Calculated properties

Q: What does r2SCAN give for Rb_Cs in Cs₂LiIrC₆N₆ (Fm3̄m, cubic) (substituted fraction x = 1/4) (remark: doubtful: it includes the strain energy of another functional's geometry)?
A: The substitution energy E_sub is 0.35 eV.

Task: estimate the PBE result for YSc₂AlN₄ (C2/m, monoclinic).
Answer: speed of sound (shear waves, polycrystal) 5.168 km s⁻¹ and Debye temperature ΘD from the average sound velocity 750.4 K

Q: What does LDA give for the (010) surface of CaAg (Cmcm) (22.8 Å film) (remark: doubtful)?
A: The DOS near EF (about ±0.2 eV) is 0.666 states/eV per atom.

Q: What does PBE give for Fe_Mn in LiCoMnO₄ (Imma, orthorhombic) (substituted fraction x = 1/4)?
A: The lattice parameter a is 5.724 Å, the length of lattice vector b is 5.757 Å, the lattice constant c is 8.006 Å, the mean dopant–neighbour distance over the 6 closest atoms is 1.911 Å and the volumetric strain based on volume per atom is -0.498 %.

Q: What does r2SCAN+D3(BJ) give for a sheet of In4TeSeS2 (Cm) (3 layers) (remark: doubtful)?
A: The E_vac − E_CBM is 4.16 eV.

Task: estimate the HSEsol result for a 2D form of ScFeCl₆ (R3, rhombohedral) (1L).
Answer: maximum local spin moment 4.091 μB

Task: estimate the WC result for TiFe(110) (Pm3̄m, cubic) (thickness t = 4.1 Å) (remark: doubtful: it includes the strain energy of another functional's geometry).
Answer: surface energy 2.65 J/m^2

Task: estimate the PBE result for Ti4C3N (R-3m).
Answer: average volume per atom 10.0 Å³/atom